Crystal; Symmetry; Method; Electronic contribution to the relative permittivity at the HSE06 level; measured
hexagonal La2Ti4O11; P6_3, hexagonal; HSE06, on the structure from r2SCAN; 5.25; -
Ti6Sn7O26; P-421m; HSE06, on the structure from r2SCAN; 4.71; -
tetragonal ScAl7P8; P-4m2, tetragonal; HSE06, on the structure from r2SCANh; 7.33; -
orthorhombic lead selenide; Cmcm, orthorhombic; HSE06, on the structure from rev-vdW-DF2; 14.68; PbSe (Fm-3m): electronic permittivity = 22.9 (low temperature)